First-principles data

MgRh5Al4 in P4/mmm
functional: r2SCAN meta-GGA
volume-specific absorption cross-section σ_abs/V of a small sphere in H₂O (400–700 nm): 18 μm²/μm³
volume-specific absorption cross-section σ_abs/V of a small sphere in H₂O (700–1350 nm): 6.1 μm²/μm³

Rb2Ag2ZrSe4 in C222, orthorhombic
functional: r²SCAN+rVV10
electron density-of-states effective mass: 0.41 m_e
effective density of states at the conduction band edge at room temperature: 6.5e+18 per cm³
energy separation to the next conduction band: 0.59 eV
effective hole mass: 1.0 m_e
valence-band density-of-states effective mass: 1.5 m_e
Nv at room temperature: 4.5e+19 per cm³

LaIrPtSi2 in P4/nmm
functional: r2SCAN meta-GGA
bulk modulus B0: 166 GPa

Cs3Rb2InBr6 in C2/m, monoclinic
functional: r²SCAN+rVV10
bulk modulus B0: 16 GPa

Ba2NbN3 in Cmce, orthorhombic
functional: r2SCAN meta-GGA
E above hull: 6 meV/atom
cohesive energy (E_coh): 5.40 eV atom⁻¹
mass density: 5.59 g/cm3

Zn2FeTa2O8 in C2/c, monoclinic
functional: HSE06 hybrid DFT
theoretical direct band gap: 3.19 eV
theoretical fundamental gap including spin–orbit effects: 3.12 eV

Rb3Ce3MgSe8 in R-3m, rhombohedral
functional: r²SCAN+rVV10
average net Bader charge per Rb atom: 0.80 e
average net Bader charge per Ce atom: 1.87 e
average net Bader charge per Mg atom: 1.69 e
average net Bader charge per Se atom: -1.21 e

HfCu2Au2 in R-3m
functional: r2SCAN meta-GGA
unscreened free-carrier plasma energy ħω_p: 5.79 eV
lowest of the three principal unscreened plasma energies: 4.97 eV
lowest volume plasmon energy Ep: 11.94 eV
solar absorptance at zero transmittance: 43 %
visible light transmission (VLT) through a 10 nm film: 31 %
spectral width of the indefinite-permittivity range: 0.00 eV

Hf2TiNi3PdAs4 in Pm, monoclinic
functional: r2SCAN meta-GGA
average volume per atom: 15.9 Å^3/atom

Zr2AuZn2 in C2/m, monoclinic
functional: r2SCAN meta-GGA
dNN(Zn–Zn): 2.48 Å
nearest-neighbour Au–Zn distance: 2.58 Å
nearest-neighbour Zr–Zn distance: 2.80 Å

BaYIn in P4/nmm
functional: r2SCAN meta-GGA
intraband plasma frequency: 0.79 eV
root mean square (RMS) electron velocity on the Fermi surface: 2.10 ×10⁵ m/s
ρλ: 192 ×10⁻¹⁶ Ω m²
smallest intraband plasma frequency: 0.67 eV
max. plasma freq.: 0.99 eV
resistivity scaling figure of merit ρλ for the best axis: 153 ×10⁻¹⁶ Ω m²

C10H12O14Y2 in P-1, triclinic
functional: r²SCAN+rVV10
bulk modulus B0: 25 GPa